Within transition-state theory on optB88-vdW//r2SCAN+rVV10, the reaction O-H* + Ge2H6 → O-GeH3* + GeH4 on amorphous HfO2 with 6.7 OH per nm² (1.19 nm² cell, gas at 10 Pa) (remark: r2SCAN+rVV10 missed its lab check on sticking probabilities; a higher saddle may lie on the way; an approximate top, which may be no true saddle; one patch of a glass that a learned potential made) is found to have a base-10 logarithm of the per-site net rate in s⁻¹ at 150 °C, assuming no competing reactions of -4.9, a base-10 logarithm of the per-site net rate in s⁻¹ at 250 °C, assuming no competing reactions of -4.1, a base-10 logarithm of the per-site net rate in s⁻¹ at 350 °C, assuming no competing reactions of -3.5 and a base-10 logarithm of the per-site net rate in s⁻¹ at 450 °C, assuming no competing reactions of -3.0.

The reaction Hf(NMe2)4 → C8H23HfN4* + H* (by C-H scission; Hf(NMe2)4 = tetrakis(dimethylamido)hafnium) at a full inhibitor layer of aniline (bound by aniline → C6H6N* + ½ H2; 3.3 per nm²) on clean Ru(10-10) (10 Pa gas pressure, 0.92 nm² cell) was studied in transition-state theory on rev-vdW-DF2//r2SCAN+rVV10 (remark: not checked against measurements; an unconfirmed saddle; assumes that the H is carried off; crowded by its periodic images; its electronic state is in doubt; r2SCAN+rVV10's magnetism here may be an artefact; the inhibitors move aside, over an unknown barrier; with estimated vibrations), where its base-10 logarithm of the per-site net rate in s⁻¹ at 150 °C, assuming no competing reactions equals -19.1, its base-10 logarithm of the per-site net rate in s⁻¹ at 250 °C, assuming no competing reactions equals -16.7 and its base-10 logarithm of the per-site net rate in s⁻¹ at 350 °C, assuming no competing reactions equals -15.1.

The reaction O-H* + MoCl5 → O-MoCl4* + HCl at a full inhibitor layer of (dimethylamino)dimethyl(3,3,3-trifluoropropyl)silane (bound by SiMe2(C2H4CF3)(NMe2) + H* → SiC5H10F3* + C2H7N; 2.1 per nm²), less one molecule per cell, on a-SiO2 (4.1 OH/nm²) (10 Pa gas pressure, 1.45 nm² cell) was studied in transition-state theory on HSE06-D3(BJ)//r2SCAN+rVV10 (remark: not checked against measurements; one patch of a glass that a learned potential made; the slab has a lower form; with estimated vibrations), where its base-10 logarithm of the per-site net rate in s⁻¹ at 250 °C, assuming no competing reactions equals 0.4, its base-10 logarithm of the per-site net rate in s⁻¹ at 400 °C, assuming no competing reactions equals 0.1 and its base-10 logarithm of the per-site net rate in s⁻¹ at 550 °C, assuming no competing reactions equals 0.0.

The reaction O-H* + Ru(acac)2(CO)2 → O-Ru(acac)(CO)2* + Hacac (Ru(acac)2(CO)2 = bis(acetylacetonato)dicarbonylruthenium) on TiN(111), with a full layer of O in the places of the next N, and H on one O in three (1.62 nm² cell, gas at 10 Pa) was studied in transition-state theory on rev-vdW-DF2//r2SCAN+rVV10 (remark: this method missed its lab check on sticking probabilities; from a constrained structure, not a true saddle; its electronic state is in doubt; with estimated vibrations), where its base-10 logarithm of the per-site net rate in s⁻¹ at 150 °C, assuming no competing reactions equals -6.7, its base-10 logarithm of the per-site net rate in s⁻¹ at 250 °C, assuming no competing reactions equals -6.7, its base-10 logarithm of the per-site net rate in s⁻¹ at 350 °C, assuming no competing reactions equals -6.7 and its base-10 logarithm of the per-site net rate in s⁻¹ at 450 °C, assuming no competing reactions equals -6.6.

Within transition-state theory on rev-vdW-DF2//r2SCAN+rVV10, the reaction SiMe2(tBu)(NMe2) → SiMe2(tBu)* + NMe2* (SiMe2(tBu)(NMe2) = (tert-butyl)(dimethylamino)dimethylsilane) on clean W(110) (10 Pa gas pressure, 1.13 nm² cell) (remark: this method missed its lab check on sticking probabilities; crowded by its periodic images; with estimated vibrations) is found to have a base-10 logarithm of the per-site net rate in s⁻¹ at 150 °C, assuming no competing reactions of -1.7, a base-10 logarithm of the per-site net rate in s⁻¹ at 250 °C, assuming no competing reactions of -2.0, a base-10 logarithm of the per-site net rate in s⁻¹ at 350 °C, assuming no competing reactions of -2.2 and a base-10 logarithm of the per-site net rate in s⁻¹ at 450 °C, assuming no competing reactions of -2.6.

Within transition-state theory on r2SCAN+rVV10, the reaction HfCp(NMe2)3 → Hf(C5H5)(NMe2)2* + NMe2* (HfCp(NMe2)3 = (cyclopentadienyl)tris(dimethylamido)hafnium) at a full inhibitor layer of thiophene (bound by thiophene → C4H3S* + ½ H2; 4.7 per nm²), less one molecule per cell, on clean Cu(111) (10 Pa gas pressure, 1.48 nm² cell) (remark: not checked against measurements; a surface atom is drawn up, over an unknown barrier; an unconfirmed saddle; the inhibitors move aside, over an unknown barrier; the product can fall back, so it assumes a further step that takes 1 s; with estimated vibrations) is found to have a base-10 logarithm of the per-site net rate in s⁻¹ at 150 °C, assuming no competing reactions of -30.3, a base-10 logarithm of the per-site net rate in s⁻¹ at 250 °C, assuming no competing reactions of -27.8 and a base-10 logarithm of the per-site net rate in s⁻¹ at 350 °C, assuming no competing reactions of -26.1.